Simulation summary

HSE12s predicts that a sheet of Nb2CSe2 [R-3m] (2 layers) has a DOS near E<sub>F</sub> (about ±0.2 eV) of 0.198 states/eV per atom. BEEF-vdW gives the (100) surface of CaRh2Al2 [P4/mbm] (7.4 Å film) a DOS near E<sub>F</sub> (about ±0.2 eV) of 0.490 states/eV per atom. DFT-PBEsol gives a (001)-oriented Mo<sub>6</sub>W surface [I4/mmm] (11.0 Å thick film) a DOS near E<sub>F</sub> (about ±0.2 eV) of 0.902 states/eV per atom. DFT-HSE06 gives a (11-20)-oriented InSc<sub>2</sub>S surface [R3m] (5.3 Å thick film) a DOS near E<sub>F</sub> (about ±0.2 eV) of 0.496 states/eV per atom. DFT-r2SCAN gives a (110)-oriented film of Zn<sub>4</sub>AgLa<sub>5</sub> (thickness ≈ 8 Å, Li substituted for the outermost Ag) a DOS near E<sub>F</sub> (about ±0.2 eV) of 0.914 states/eV per atom. DFT-r2SCAN predicts that a (110)-oriented IrTi<sub>3</sub> surface [Fm-3m] (8.8 Å thick film) has a DOS near E<sub>F</sub> (about ±0.2 eV) of 1.480 states/eV per atom. BEEF-vdW predicts that the (110) surface of Sc4ZrRh [C2/m] (9.4 Å film) has a DOS near E<sub>F</sub> (about ±0.2 eV) of 1.277 states/eV per atom. DFT-HSE06 gives a (110)-oriented Ni<sub>2</sub>YLaGe<sub>4</sub> surface [Amm2] (4.4 Å thick film) a DOS near E<sub>F</sub> (about ±0.2 eV) of 0.321 states/eV per atom. DFT-PBEsol gives a (110)-oriented AgMgSr<sub>2</sub> surface [P4/mmm] (5.5 Å thick film) (remark: doubtful) a DOS near E<sub>F</sub> (about ±0.2 eV) of 1.064 states/eV per atom. DFT-r2SCAN predicts that a (11-20)-oriented GaPd<sub>2</sub>La surface [P6<sub>3</sub>/mmc] (11.0 Å thick film) has a DOS near E<sub>F</sub> (about ±0.2 eV) of 0.500 states/eV per atom. DFT-HSE06 gives Hf2TaC2N [P3m1] a DOS near E<sub>F</sub> (about ±0.2 eV) of 0.212 states/eV per atom. DFT-HSE06 gives a (001)-oriented MoNb<sub>10</sub> surface [C2/m] (18.5 Å thick film) a DOS near E<sub>F</sub> (about ±0.2 eV) of 1.032 states/eV per atom.